4H-SiC (P63mc) with Mn on 6.25% of the Si sites (3.0×10²¹ cm⁻³) (periodic array of neutral dopants, site beside 4 C (quasi-cubic), at the undoped r2SCAN lattice, site symmetry 3m, no spin-orbit coupling) was studied in r2SCAN meta-GGA (remark: not checked against measurements; another form is close in energy, and other methods may prefer it), where its calculated mean energy of the second-lowest majority-spin Mn d level in the gap (above the valence band edge) equals 1.93 eV, its calculated bottom of the second-lowest majority-spin Mn d level in the gap (above the valence band edge) equals 1.74 eV, its calculated top of the second-lowest majority-spin Mn d level in the gap (above the valence band edge) equals 2.17 eV, its filling of the second-lowest majority-spin Mn d level in the gap equals 0.0 % and its share on Mn of the second-lowest majority-spin Mn d level in the gap equals 45 %.
ZnO (space group P6_3mc) doped with 5.9×10²⁰ cm⁻³ of Mn replacing 1.39% of the Zn atoms (periodically repeated neutral dopants, lattice constants fixed at the undoped r2SCAN values, no SOC) was studied in r2SCAN meta-GGA (remark: not checked against measurements), where its calculated mean energy of the second-lowest majority-spin Mn d level in the gap (above the valence band edge) equals 0.84 eV, its calculated bottom of the second-lowest majority-spin Mn d level in the gap (above the valence band edge) equals 0.82 eV, its calculated top of the second-lowest majority-spin Mn d level in the gap (above the valence band edge) equals 0.86 eV, its filling of the second-lowest majority-spin Mn d level in the gap equals 100 % and its share on Mn of the second-lowest majority-spin Mn d level in the gap equals 66 %.